Compound, Space group, System, Theory, Longest distance from Ag to its first shell of neighbours [Å], Mean transverse strain [%]
Mo2PtAg, Pmm2, -2.4% uniaxial strain along [010], DFT-LDA, 2.847, 0.682
Ag₂Ni₃Sn₂, C2/m, +0.75% uniaxial strain along [010], DFT (PBE), 2.876, -0.267